{"formula": "reaction Ru(EtCp)2* → Ru(cyclo[C(CH2CH3)CCHCHCH])(EtCp)* + H* on Ru(10-15) precovered with 5.9 O per nm²", "case": "surface cell area 1.69 nm²", "xc": "harmonic transition-state theory on optB88-vdW//rev-vdW-DF2", "remark": "the same calculation in rev-vdW-DF2 missed its lab check on clean surfaces' barriers; the layer rearranges into a higher form than its reference, and a lower one may exist; the search may have missed a lower arrangement of the layer; may be too fast, as any rise to the separated fragments isn't counted", "log₁₀ of the reaction probability per gas-surface collision at 300 °C, without blocking by the layer": 0.0}